{"compound": "trigonal MgZnSbI", "space_group": "P3m1", "method": "DFT (PBEsol)", "calculated E_gap [eV]": 0.00}
{"compound": "cubic LiMg2Pt", "space_group": "Fm-3m", "system": "+1% isotropic strain within the (111) plane", "method": "DFT (PBE)", "calculated E_gap [eV]": 0.00}
{"compound": "orthorhombic K3RbSeTe4", "space_group": "Imm2", "method": "DFT (PBE)", "calculated E_gap [eV]": 0.93}
{"compound": "rhombohedral AgNO3", "space_group": "R3c", "system": "ε_[0001] = +2%, uniaxial", "method": "PBE+D3", "calculated E_gap [eV]": 1.56}
{"compound": "monoclinic LuTaO4", "space_group": "P2_1/c", "method": "HSE06@PBE", "calculated E_gap [eV]": 5.74}
{"compound": "hexagonal LuFe6Ge3Si3", "space_group": "P-6m2", "system": "ε_[0001] = +1.6%, uniaxial", "method": "MS2", "calculated E_gap [eV]": 0.00}
{"compound": "tetragonal KNaLi2Se2", "space_group": "P4mm", "system": "+2% equibiaxial strain in (001), other strain components zero", "method": "PBE0@PBE", "calculated E_gap [eV]": 3.60}
{"compound": "hexagonal Y3CF5", "space_group": "P-62m", "method": "HSE06@PBE", "calculated E_gap [eV]": 2.19}
{"compound": "w-BN", "space_group": "P6_3mc", "system": "+2% isotropic strain within the (10-10) plane", "expt.": "unstrained BN (phase not stated): band gap 6.4 eV (300 K, indirect)", "method": "HSE06 hybrid DFT", "calculated E_gap [eV]": 6.55}
{"compound": "rhombohedral YSc2Al2N5", "space_group": "R3m", "system": "at 6 GPa", "method": "DFT (PBE)", "calculated E_gap [eV]": 0.29}
{"compound": "orthorhombic ScInAlGaN4", "space_group": "Imma", "method": "LDA (VWN)", "remark": "doubtful: the k-points may have missed a band edge, or a crossing of bands", "calculated E_gap [eV]": 1.92}
{"compound": "trigonal ZrSiO4", "space_group": "P-3m1", "expt.": "ZrSiO4 (body-centred tetragonal, I41/amd): band gap 6.5 eV (approximate)", "method": "r2SCAN meta-GGA", "calculated E_gap [eV]": 4.36}
{"compound": "Zr2TiTaSi8", "space_group": "P2", "system": "+3.38% shear strain between [100] and [010]", "method": "DFT (PBE)", "calculated E_gap [eV]": 0.00}
{"compound": "monoclinic Ga3P2N", "space_group": "Cc", "system": "ε_[100] = +3%, uniaxial", "method": "HSE06@PBE", "calculated E_gap [eV]": 1.75}
{"compound": "tetragonal Y2Ga2AlN5", "space_group": "I-4m2", "method": "HSE06 hybrid DFT", "calculated E_gap [eV]": 2.15}
{"compound": "wurtzite GaAs", "space_group": "P63mc", "expt.": "GaAs (phase not stated): band gap 1.42 eV (298 K, direct, high purity)", "method": "PW91", "calculated E_gap [eV]": 0.39}
{"compound": "γ-CuTi-type TiAg", "system": "ε_[100] = +0.75%, uniaxial", "method": "TPSS", "calculated E_gap [eV]": 0.00}
{"compound": "half-Heusler LuAuSn", "method": "DFT (PBE)", "calculated E_gap [eV]": 0.00}
{"compound": "SnS2", "space_group": "I-42d", "expt.": "SnS2 (P-3m1): band gap 2.2 eV (298 K, direct)", "method": "HSEsol", "calculated E_gap [eV]": 2.56}
{"compound": "Li8GeO6", "space_group": "P63cm", "method": "PBE0@PBE", "calculated E_gap [eV]": 6.18}
{"compound": "tetragonal Au2GaAlS4", "space_group": "I-4", "system": "at 1.5 GPa", "method": "DFT-LDA", "calculated E_gap [eV]": 0.45}
{"compound": "AuSn3", "space_group": "I4/mmm", "system": "on the lattice of AuIn3", "method": "PW91", "calculated E_gap [eV]": 0.00}
{"compound": "α-MgCl2", "space_group": "R-3m", "system": "+3% biaxial strain in the (0001) plane", "expt.": "unstrained MgCl2 (R-3m): band gap 9.2 eV", "method": "PBE+D3(BJ)", "calculated E_gap [eV]": 5.16}
{"compound": "CsCl-type MgAg", "expt.": "band gap 0 eV (metallic, no gap)", "method": "TPSS", "calculated E_gap [eV]": 0.00}